Crystal & Case & Functional & Remark & Energy change for the same dissociation on going from isolated reactants to the most stable product identified (whose bonding need not match the equation) [eV] \\
\hline
GaAs(110), with one OH on each top Ga and one H on each top As & etch step *AsH + HF(g) → F (on 1 Ga) + *AsH-H (HF splitting its H-F bond), 1.35 nm^2 surface supercell & r²SCAN+rVV10 & not checked against measurements; an adsorbed atom ends beneath the surface; other bonds change too; the surface is metastable, as it has a lower form & -0.24 \\